DFT results

With r2SCAN+SOC, we obtain for AgPSe [Pnma] a mean atomic volume of 22.8 Å3/atom. With DFT (r2SCAN), we obtain for a substitutional Sn impurity at the vanadium site in V2Mg3O8 [R-3m] (1-in-4 replacement) a length of lattice vector a of 6.042 Å, a lattice constant c of 13.94 Å, a mean dopant-site bond length (CN = 4) of 1.949 Å and a lattice volume change on a per-atom basis of 3.217 %. Calculations on ZnCd2PbSe4(010) surface [Cm] (d_slab = 10.6 Å) with DFT (r2SCAN) yield a γ_surf of 0.20 J m⁻². With DFT (LDA), we obtain for the (110) surface of HgZnTe2 [I-42d] (8.9 Å film) a valence band maximum below the vacuum level of 5.22 eV. With DD-r2SCANH, we obtain for AlGaSc2N4 [C2/m] a calculated largest gap near EF of 2.480 eV and a calculated electronic gap between occupied and empty levels of 2.480 eV. Calculations on a neutral In vacancy (site 2 of 3) in In3Ga5P7As [Cm] (32-atom cell) with hybrid DFT (HSE06) yield a calculated largest gap near EF of 1.390 eV and a calculated electronic gap between occupied and empty levels of 0.000 eV. Calculations on a substitutional S impurity at the O site (site 1 of 2) in Cu2CaO4 [Pmna] (x_S = 12.5%) with hybrid DFT (HSE06) yield a length of lattice vector a of 5.375 Å, a b-axis lattice constant of 4.693 Å, a lattice constant c of 7.736 Å, a mean dopant-site bond length (CN = 2) of 2.088 Å and a lattice volume change on a per-atom basis of 13.30 %. Calculations on the (110) surface of Ti3Pt5 [P4/mmm] (4.7 Å film) with MEAM (force field) yield a γ_surf of 2.10 J m⁻². With DFT (r2SCAN), we obtain for a substitutional Ga impurity at the Au site in A15 AuNb3 (1-in-8 replacement) a length of lattice vector a of 5.212 Å, a mean dopant-site bond length (CN = 12) of 2.855 Å and a lattice volume change on a per-atom basis of -0.315 %. With DFT (r2SCAN), we obtain for NiBaGe(100) surface [P4/nmm] (d_slab = 10.3 Å) an average nearest-neighbor distance of 2.601 Å, a slab thickness between the outermost nuclei of 8.675 Å and a minimum nearest-neighbour distance of 2.282 Å. With DFT (r2SCAN), we obtain for AgAu(001) surface [Pmma] (d_slab = 10.0 Å) a γ_surf of 0.88 J m⁻². With DFT (r2SCAN), we obtain for a neutral vacant Cu site (next to 10 Cu and 2 Sn) in SnCu7 [Fm-3m] (32-site supercell, μ_Sn at the Sn-rich limit) a defect formation enthalpy ΔHf of 0.75 eV. Calculations on HgBe3S4 [P-43m] with hybrid DFT (HSE06) yield a calculated bandgap of 3.43 eV. Calculations on Pd4BaGe4(001) surface [I4/m] (d_slab = 9.5 Å) with DFT (r2SCAN) yield a WF of 4.65 eV. With SCAN+rVV10, we obtain for a thin (100)-oriented layer of AgBS2 (~13 Å thick, indexed on the ordered crystal's axes, outermost S replaced by Te) a valence band maximum below the vacuum level of 5.31 eV. Calculations on AlAg2BaSe4(100) surface [I222] (d_slab = 10.4 Å) with hybrid DFT (HSE06) (remark: doubtful: it includes the strain energy of another functional's geometry) yield a γ_surf of 0.32 J m⁻². Calculations on a sheet of VSnSe4 [C2/m] (1 layer) with r2SCAN+D3(BJ) yield a WF of 5.78 eV. Calculations on a substitutional Cl impurity at the Se site in Bi2Rh3Se2 [C2/m] (1-in-8 replacement) with r2SCAN+SOC yield a N(E) within ~0.4 eV of EF of 0.496 states/eV per atom. With DFT-PBEsol, we obtain for Ni substituting for Si in BaCo2Si2 [I4/mmm] (1 in 10) (remark: doubtful: this method may have relaxed the cell to another structure than the given one) a substitutional energy of 2.70 eV. Calculations on the (010) surface of Mg2GeO4 [Pbam] (9.0 Å film) with DFT (r2SCAN) yield a calculated bandgap of 3.96 eV. Experiment gives Mg2GeO4 (spinel, Fd-3m) an optical gap of 5.1 eV (film, spectroscopic ellipsometry). Calculations on AlGa2NP2 [I-4m2] with hybrid DFT (HSE06) yield a length of lattice vector a of 3.646 Å, a lattice constant c of 15.38 Å, a ρ of 3.937 g/cm^3, an average nearest-neighbor distance of 2.194 Å and a minimum nearest-neighbour distance of 2.071 Å. With hybrid DFT (HSE06), we obtain for ZnCu4La5 [P4/mmm] (remark: doubtful: it includes the strain energy of another functional's geometry) a formation enthalpy of -0.18 eV per atom. With PBEsol+DMFT, we obtain for a substitutional Fe impurity at the In site in wolframite NbInO4 (1-in-4 replacement) a maximum dynamically screened moment of a d shell in the paramagnetic state of 4.721 μ_B and a maximum equal-time d-shell moment of 4.748 μ_B. Calculations on SnGa2ZnN4 [Pmm2] with DFT (r2SCAN) yield a calculated bandgap of 0.22 eV.